Simulation summary

Formula & System & Method & Remark & ¹⁷O quadrupolar coupling constant C_Q [MHz] & η$_Q$ \\
\hline
amorphous InGaZnO4 of low density (4.75 g/cm³) & O atom (bonded to 1 Ga and 2 Zn; 2.66 Å from the defect) at an O vacancy holding two H (charge 0; as two H on metals; the missing O was bonded to 1 In and 3 Zn; nearest metals Zn at 1.9 Å, In at 2.0 Å, Zn at 2.1 Å, Zn at 2.9 Å and Zn at 3.1 Å) & r2SCAN meta-GGA & such values missed their lab check; a learned potential made the glass & 5.18 & 0.36 \\